rev-vdW-DF2 run on PbSiCSn in P3m1, under 1.5 GPa finished: volume = 21 Å3/atom
DFT-PBE run on NiCo2Fe3 in Cmmm, (001) in-plane biaxial strain of +2% finished: volume = 12 Å3/atom
r²SCAN+D3(BJ) run on Ga2In2SSe3 in P3m1, (0001) in-plane biaxial strain of -1% finished: volume = 26 Å3/atom
MEAM (force field) run on Ni7Co2Fe3 in P-4m2, (001) in-plane biaxial strain of -1.2% finished: volume = 11 Å3/atom
MACE-MPA-0 (machine-learned potential) run on V2ZrNbSi4 in Pmm2, under 4 GPa finished: volume = 15 Å3/atom
PET-MAD-S 1.6 (machine-learned potential) run on GeSi5N8 in I-4 finished: volume = 10 Å3/atom
PET-OMat-S (machine-learned potential) run on NbAlPbLaO6 in F-43m, (111) in-plane biaxial strain of -1% finished: volume = 12 Å3/atom
WC run on HfSi5Ge6 in Cm finished: volume = 23 Å3/atom